C6H4O2NBr (space group P-1) | r²SCAN+rVV10 | formation energy 0.0 eV/atom
La₆P₅Te (space group C2/m, No. 12) | r²SCAN+rVV10 | reflectance (450 nm) 30 % | reflectance (550 nm) 31 % | reflectance (633 nm) 33 % | reflectance (650 nm) 33 %
ZrNi4Sn (space group F-43m) | r2SCAN | formation energy -0.4 eV/atom
MnFeNiSn (space group F-43m) | r2SCAN | log moment slope with log volume 0.74 | hydrostatic bulk modulus 142 GPa